compound; space group; system; method; remark; strain energy [meV atom⁻¹]
Ga2Sb; P63/mmc, hexagonal; +1.2% uniaxial deformation along [0001]; hybrid DFT (HSE06); doubtful; 1.095